Simulation summary

r2SCAN meta-GGA gives Li4Sc3PuSe8 (space group R-3m, no. 166) an average volume per atom of 21.6 Å3/atom. r2SCAN meta-GGA gives Hf2MoRu (space group P4/mmm, no. 123) an average volume per atom of 17.4 Å3/atom. r2SCAN+rVV10 gives Sc2At3 (space group C2/m) an average volume per atom of 36.6 Å3/atom. r2SCAN+rVV10 predicts that Fr2GeP2 (space group Ibam, no. 72) has an average volume per atom of 35.1 Å3/atom.